| Formula | Case | Functional | Remark | Result |
|---|---|---|---|---|
| non-crystalline SiO<sub>2</sub> carrying 4.1 OH per nm² of surface | surface O atom (bonded to Si, and to Si of the adsorbate; 0.4 Å below the adsorbate-free surface's top heavy atom) beside the adsorbed product of the step O-H* + SiMe3(NEt2) → O-SiMe2(NEt2)* + CH4, surface concentration Γ = 0.69 nm⁻² | HSE06 ΔSCF on r2SCAN+rVV10 geometries | its lab check passed, but had no case like this; one small patch, and a learned potential made the glass; the surface is metastable, as it has a lower form; the product may have lower forms | O 1s core-electron binding energy (CEBE) from the adsorbate-free substrate's vacuum level on a scale anchored to one measured line 537.67 eV; O 1s CLS relative to the substrate component -0.50 eV |
| non-crystalline InGaZnO<sub>4</sub> carrying 6.9 OH per nm² of surface | surface O atom (bonded to H and Ga, and to Hf of the adsorbate; 0.7 Å below the adsorbate-free surface's top heavy atom) beside intact adsorbed HfCp(NMe2)3, surface concentration Γ = 0.86 nm⁻² | PBEsol ΔSCF on r2SCAN+rVV10 geometries | its lab check passed, but had no case like this; one small patch, and a learned potential made the glass; the surface is metastable, as it has a lower form | O 1s core-electron binding energy (CEBE) from the adsorbate-free substrate's vacuum level on a scale anchored to one measured line 536.48 eV; O 1s CLS relative to the substrate component 1.83 eV |
| amorphous Si<sub>3</sub>N<sub>4</sub> surface with 4.3 NH<sub>2</sub> and 4.3 NH groups per nm² | O atom (bonded to C and Al; accepting 2 H bonds from N) of intact adsorbed AlMe2(OiPr), surface concentration Γ = 0.86 nm⁻² | PBEsol ΔSCF on r2SCAN+rVV10 geometries | its lab check passed, but had no case like this; one small patch, and a learned potential made the glass; the surface is metastable, as it has a lower form | O 1s core-electron binding energy (CEBE) from the adsorbate-free substrate's vacuum level on a scale anchored to one measured line 534.84 eV |
| hydroxylated α-Al2O3(0001), with 15.3 bridging OH per nm² | surface O atom (bonded to 2 Al, and to Al of the adsorbate; accepting an H bond from O; level with the adsorbate-free surface's top heavy atom) beside the adsorbed product of the step O-AlMe2* + O3 → O-AlMe(CH2-OOOH)* (earlier: AlMe3 monomer binds at O-H and loses Me as CH4), coverage 0.73 per nm² | r2SCAN ΔSCF on r2SCAN+rVV10 geometries | its lab check passed, but had no case like this; the product may have lower forms | O 1s core-electron binding energy (CEBE) from the adsorbate-free substrate's vacuum level on a scale anchored to one measured line 533.92 eV; O 1s CLS relative to the substrate component -0.32 eV; initial-state O 1s chemical shift referenced to the substrate signal -0.61 eV; final-state (screening) contribution to the O 1s binding energy shift from the substrate line 0.29 eV |
| half-monolayer (2×1) phase of O in triply coordinated sites on Mo(110) | surface O atom (bonded to 3 Mo, and to B of the adsorbate; 0.1 Å above the adsorbate-free surface's top heavy atom) beside intact adsorbed BF3, surface concentration Γ = 0.89 nm⁻² | RPBE ΔSCF on r2SCAN+rVV10 geometries | its lab check passed, but had no case like this | O 1s BE (vs. E<sub>F</sub>, one-point calibration to experiment) 531.19 eV |
| bare RuAl(110) surface | O atom (in C8H10O2Ru; bonded to C, and to Ru of the surface; one of 2 alike) of reacted tricarbonyl(2,3-dimethylbutadiene)ruthenium (split into C8H10O2Ru (on Al and Ru) and CO (on Ru)), surface concentration Γ = 1.00 nm⁻² | PBEsol ΔSCF on r2SCAN+rVV10 geometries | its lab check passed, but had no case like this; other products may be lower | O 1s BE (vs. E<sub>F</sub>, one-point calibration to experiment) 530.90 eV |
| Ti<sub>3</sub>AlC(001)–amorphous HfO<sub>2</sub>–Ti<sub>3</sub>AlC(001) junction | O atom (bonded to 4 Hf at 2.01 to 2.48 Å; 4.2 Å into the amorphous HfO2 from the electrode's outer plane) in a stack | LAK ΔSCF on r2SCAN geometries | atoms' shifts narrowly missed their lab check; one small model of the interface; the stack's own moments are left out; the oxide's binding energies are probably too high | O 1s BE (vs. E<sub>F</sub>, calibrated to one measured line) 531.56 eV |
| Ru(0001), with a full layer of H in fcc hollows | O atom (in H2O2; bonded to H and O, and to Ru of the surface) of reacted O3 (split into H2O2 (with H2 from the slab, on Ru) and O (on Ru)), coverage 0.99 per nm² | r2SCAN ΔSCF on r2SCAN+rVV10 geometries | other products may be lower | O 1s BE (vs. E<sub>F</sub>, one-point calibration to experiment) 532.95 eV |